Calculated properties

[PBEsol on HSE06 geometries] gallium(III) nitride (GaN), Mn_Ga-V_N associate, charge 0, spin 5/2, about Cs symmetry, nucleus: Ga with 4 N at 1.92 to 1.96 Å, 3.18 Å from the atom with the most spin, mean of 2 alike (remark: the isotropic part lacks core polarization): ⁶⁹Ga isotropic hyperfine coupling = 11.4 MHz, axial hyperfine coupling constant b of ⁶⁹Ga (with A∥ = a + 2b) = 0.80 MHz
[DD-PBE0 on HSE06 geometries] gallium(III) arsenide (GaAs), S_As-V_Ga associate, charge -1, spin 1/2, about Cs symmetry, nucleus: Ga with 4 As at 2.43 to 2.48 Å, 2.43 Å from the atom with the most spin, mean of 2 alike (remark: rough, as it's sensitive to the k-mesh; the isotropic part lacks core polarization): ⁶⁹Ga isotropic hyperfine coupling = -20.4 MHz, axial hyperfine coupling constant b of ⁶⁹Ga (with A∥ = a + 2b) = 2.09 MHz
[r2SCAN on HSE06 geometries] β-gallia, Hf_Ga-O_i associate, charge 0, spin 1/2, on the Ga site with 6 O at a mean 2.00 Å, about C1 symmetry, nucleus: Ga with 6 O at 1.86 to 2.19 Å, 3.34 Å from the atom with the most spin (remark: this charge is never the stable one; the isotropic part lacks core polarization; in a test radical the isotropic part was over 25% off the all-electron value): ⁶⁹Ga isotropic hyperfine coupling = -34.1 MHz, axial hyperfine coupling constant b of ⁶⁹Ga (with A∥ = a + 2b) = 0.85 MHz